crystal; system; functional; remark; ΔEB(O 1s, initial state) with respect to the pristine-film O average [eV]; O 1s BE shift (initial state only, same atom, defective minus pristine) [eV]
amorphous InGaZnO4 (cooled at 270 K/ps); "O atom (bonded to 1 In, 1 Ga and 1 Zn; 2.67 Å from the defect) at an O vacancy holding one H (charge -1; as H on metal; the missing O was bonded to 2 In and 2 Zn; nearest metals Zn at 1.7 Å, Zn at 1.9 Å, In at 2.7 Å, In at 2.7 Å and Ga at 3.2 Å)"; r²SCAN; "not checked against measurements; a learned potential made the glass; metals trap two of the electrons, and in HSE06 such forms are almost never as stable as charge +1; includes a lasting rearrangement of the glass; without the cell's charged background, about 0.2 eV higher per unit of positive charge; with the core hole its sign may differ"; -0.10; 0.41